{"formula": "Ba2LaRhO6", "sg": "Fm-3m", "case": "(110) surface, 9.0 Å film", "xc": "HSE06", "mean density of states in a window of roughly ±0.2 eV centred on E_F [states/eV per atom]": 0.161, "spin polarisation in the vicinity of the Fermi level [%]": -100, "largest single-site spin moment (m_max) [Bohr magnetons]": 1.084}
{"formula": "Nb-Ru-Al compound NbRu5Al4", "sg": "P4/mmm, #123", "xc": "PBEsol", "mean density of states in a window of roughly ±0.2 eV centred on E_F [states/eV per atom]": 0.610, "arithmetic mean of the Voigt and Reuss shear moduli [GPa]": 112.9, "Hill Young's modulus E_H [GPa]": 289.9, "stiffness matrix element C11 [GPa]": 360.2, "stiffness matrix element C12 [GPa]": 151.7, "stiffness matrix element C13 [GPa]": 155.3}
{"formula": "Nb-Au compound NbAu4", "sg": "I4/mmm, #139", "case": "(001) facet, film 10.2 angstroms in thickness", "xc": "OFR2", "mean density of states in a window of roughly ±0.2 eV centred on E_F [states/eV per atom]": 0.461}
{"formula": "ZrTiAs (zirconium titanium arsenide)", "sg": "I4/mmm, #139", "case": "(100) facet, film 5.6 angstroms in thickness", "xc": "r²SCAN+SOC", "mean density of states in a window of roughly ±0.2 eV centred on E_F [states/eV per atom]": 1.323}
{"formula": "Ir-Co compound Ir2Co", "case": "film, in (110) orientation,, roughly 9 Å in thickness, a {100} face of the cubic parent, outermost cobalt substituted with rhodium", "xc": "r2SCAN", "mean density of states in a window of roughly ±0.2 eV centred on E_F [states/eV per atom]": 1.133, "spin polarisation in the vicinity of the Fermi level [%]": -9.10, "largest single-site spin moment (m_max) [Bohr magnetons]": 1.978}
{"formula": "Mn-Fe-Pd-Ni compound MnFe2PdNi2", "sg": "P4/mmm, #123", "case": "(110) facet, film 3.7 angstroms in thickness", "xc": "BEEF-vdW", "mean density of states in a window of roughly ±0.2 eV centred on E_F [states/eV per atom]": 1.040, "largest single-site spin moment (m_max) [Bohr magnetons]": 3.873}
{"formula": "CaScSe2 (calcium scandium selenide)", "sg": "R-3m, #166", "case": "(10-10) facet, film 4.5 angstroms in thickness", "xc": "LDA", "mean density of states in a window of roughly ±0.2 eV centred on E_F [states/eV per atom]": 0.783}
{"formula": "Ba-Au-In-Sn compound BaAu2InSn", "case": "film, in (100) orientation,, thickness ~9 Å, Pd replacing the outermost Au atoms", "xc": "r2SCAN", "remark": "doubtful", "mean density of states in a window of roughly ±0.2 eV centred on E_F [states/eV per atom]": 0.699}
{"formula": "Sc5Bi4Te (scandium bismuth telluride)", "sg": "I4/m, #87", "xc": "HSE06", "mean density of states in a window of roughly ±0.2 eV centred on E_F [states/eV per atom]": 0.242}
{"formula": "HfZrAsP", "sg": "R3m, #160", "case": "(11-20) facet, film 3.7 angstroms in thickness", "xc": "N12", "mean density of states in a window of roughly ±0.2 eV centred on E_F [states/eV per atom]": 0.677}
{"formula": "Ce2Br5", "sg": "P21/m", "case": "(001) surface, 13.4 Å film", "xc": "PBEsol+SOC", "mean density of states in a window of roughly ±0.2 eV centred on E_F [states/eV per atom]": 1.911, "largest single-site spin moment (m_max) [Bohr magnetons]": 1.215, "maximum absolute site-resolved orbital moment m_orb [Bohr magnetons]": 0.941}
{"formula": "In5N3As2", "sg": "R-3m, #166", "case": "(11-20) facet, film 6.9 angstroms in thickness", "xc": "r2SCAN", "mean density of states in a window of roughly ±0.2 eV centred on E_F [states/eV per atom]": 0.235}
{"formula": "MnNi2Al3", "case": "(110) film, about 8 Å thick, with In for the outermost Al", "xc": "TM", "mean density of states in a window of roughly ±0.2 eV centred on E_F [states/eV per atom]": 0.473, "spin polarisation in the vicinity of the Fermi level [%]": 0.71, "largest single-site spin moment (m_max) [Bohr magnetons]": 2.897}
{"formula": "VW2GeSi5", "sg": "I4mm", "xc": "PBEsol", "mean density of states in a window of roughly ±0.2 eV centred on E_F [states/eV per atom]": 0.274, "arithmetic mean of the Voigt and Reuss shear moduli [GPa]": 174.1, "Hill Young's modulus E_H [GPa]": 408.3, "stiffness matrix element C11 [GPa]": 363.0, "stiffness matrix element C12 [GPa]": 146.8, "stiffness matrix element C13 [GPa]": 94.48}
{"formula": "Mg-Sc-Pt compound MgScPt", "sg": "Pnma, #62", "case": "(001) facet, film 8.3 angstroms in thickness", "xc": "LDA", "mean density of states in a window of roughly ±0.2 eV centred on E_F [states/eV per atom]": 0.741}
{"formula": "HfAuCuIn", "sg": "F-43m", "xc": "WC", "mean density of states in a window of roughly ±0.2 eV centred on E_F [states/eV per atom]": 0.336, "Fermi-surface average of v_F [10⁵ m/s]": 7.110}